DFT results

| Crystal | Case | Functional | Remark | ΔE‡ from the separately adsorbed reactants [eV] |
|---|---|---|---|---|
| the reaction Ta(CH3O)5* + H* → Ta(CH3O)4* + CH3OH* on Al-terminated Al3Ta(110) | - | RPBE//rev-vdW-DF2 | - | 1.83 |
| MoOCl4* + SiH3* → MoOCl3* + SiH3Cl* step on the (110) surface of Mo3Si with Si termination | - | RPBE//rev-vdW-DF2 | further bonds break past the saddle | 0.66 |
| elementary step CH2CN* + O* → CHCN* + OH* on Co(0001) | - | r2SCAN+rVV10//rev-vdW-DF2 | the same calculation in rev-vdW-DF2 missed its lab check | 1.05 |
| reaction Mo(N(CH3)2)* + O* → Mo(CH3NCH2)* + OH* on Mo(111) | - | optB88-vdW//rev-vdW-DF2 | the same calculation in rev-vdW-DF2 missed its lab check | 1.12 |
| the reaction Ru(EtCp)(dmpd)* + O* → Ru(CH3C(CH2)CC(CH2)CH3)(EtCp)* + OH* on Ru(10-11) | dmpd: 2,4-dimethylpentadienyl | r2SCAN+rVV10//rev-vdW-DF2 | the same calculation in rev-vdW-DF2 missed its lab check | 1.78 |
| reaction Ti(CH3CH(CH3)O)4* + H* → Ti(CH3CH(CH3)O)3* + CH3CH(CH3)OH* on Si-terminated C54-TiSi2(111) | - | optB88-vdW//rev-vdW-DF2 | the same calculation in rev-vdW-DF2 missed its lab check; the saddle is only one stage's, and another may be higher; DFT didn't follow the whole path | 1.75 |
| surface step MoO2Br2* + SiI3* → MoO2Br* + SiBrI3* on the silicon-terminated (112) face of tetragonal MoSi2 | - | optB88-vdW//rev-vdW-DF2 | the same calculation in rev-vdW-DF2 missed its lab check; further bonds break past the saddle; the top lies below the separated reactants or products | 0.47 |
| elementary step CH2CO* + O* → CHCO* + OH* on Rh(111) | - | rev-vdW-DF2 | this method missed its lab check; a lower path, on which other bonds change too, may exist | 1.38 |
| step Ti(C2H5)Br3* + H* → TiBr3* + C2H6* on the Al-terminated γ-TiAl(110) surface | - | r2SCAN+rVV10//rev-vdW-DF2 | the same calculation in rev-vdW-DF2 missed its lab check; a much lower path may exist; the slab's lower magnetic state isn't used | 1.41 |
| reaction TiCl4* + SiH3* → TiCl3* + SiH3Cl* on Si-terminated TiSi(210) (axes b < c < a) | - | RPBE//rev-vdW-DF2 | - | 0.81 |
| elementary step WCl5* + B* → WCl4* + BCl* on W(110) | - | RPBE//rev-vdW-DF2 | the barrier may be far too high, as the path may not begin at the reactant's lowest pose; only an estimate, as no saddle converged | 0.60 |
| formation of Mo(NH2)I* and HI* from Mo(NH2)I2* and H* on the (001) facet of β-Mo2N terminated by both molybdenum and nitrogen | - | RPBE//rev-vdW-DF2 | the program warned about an electronic state; the barrier may be far too high, as the path may not begin at the reactant's lowest pose; probably too high; only an estimate, as no saddle converged | 2.33 |